| compound | symmetry | method | result |
|---|---|---|---|
| rhombohedral Mg2S7Zn5 | R3m, #160 | MACE-MPA-0 (machine-learned potential) | shear modulus (Hill average) 26.12 GPa; Young's modulus (Hill average) 69.19 GPa; elastic constant C11 109.5 GPa; elastic constant C12 47.40 GPa; elastic constant C13 39.04 GPa; elastic constant C33 120.9 GPa |
| rhombohedral ordered In0.6Ga0.4P0.4Sb0.6 | R3m, #160 | MACE-MPA-0+D3(BJ) (machine-learned potential) | shear modulus (Hill average) 17.98 GPa; Young's modulus (Hill average) 48.31 GPa; elastic constant C11 77.47 GPa; elastic constant C12 35.90 GPa; elastic constant C13 34.57 GPa; elastic constant C33 100.2 GPa |
| tetragonal Cl2ORb4 | I4/mmm, #139 | SevenNet-l3i5 (machine-learned potential) | shear modulus (Hill average) 7.06 GPa; Young's modulus (Hill average) 18.42 GPa; elastic constant C11 28.51 GPa; elastic constant C12 5.63 GPa; elastic constant C13 9.85 GPa; elastic constant C33 35.16 GPa |
| tetragonal GeHfRu2 | P4/mmm, #123 | DFT-r2SCAN | shear modulus (Hill average) 103.5 GPa; Young's modulus (Hill average) 270.0 GPa; elastic constant C11 341.3 GPa; elastic constant C12 176.7 GPa; elastic constant C13 167.7 GPa; elastic constant C33 358.0 GPa |
| cubic GaIrMgRu | F-43m, #216 | PET-OMat-S (machine-learned potential) | shear modulus (Hill average) 75.28 GPa; Young's modulus (Hill average) 197.5 GPa; elastic constant C11 241.1 GPa; elastic constant C12 141.8 GPa; elastic constant C44 99.48 GPa; Poisson's ratio (Hill average) 0.312 |
| MgHg3Se3Te | P3m1 | MACE-MPA-0 (machine-learned potential) | shear modulus (Hill average) 13.90 GPa; Young's modulus (Hill average) 37.24 GPa; elastic constant C11 59.44 GPa; elastic constant C12 33.76 GPa; elastic constant C13 25.19 GPa; elastic constant C33 61.35 GPa |
| hexagonal ordered KCd0.5Hg0.5Sb | P-6m2, #187 | PET-MAD-S 1.6 (machine-learned potential) | shear modulus (Hill average) 17.33 GPa; Young's modulus (Hill average) 42.08 GPa; elastic constant C11 77.03 GPa; elastic constant C12 23.38 GPa; elastic constant C13 9.07 GPa; elastic constant C33 24.13 GPa |
| monoclinic ordered Fe5Si0.5Ge0.5 | C2/m, #12 | SevenNet-l3i5 (machine-learned potential) | shear modulus (Hill average) 60.38 GPa; Young's modulus (Hill average) 163.1 GPa; highest zone-centre vibration of the computed cell 329.8 cm⁻¹; energy of mixing from Fe5Si and Fe5Ge in the P-3m1 structure 0.736 meV/atom; Poisson's ratio (Hill average) 0.351; longitudinal speed of sound in a polycrystal 5.734 km/s |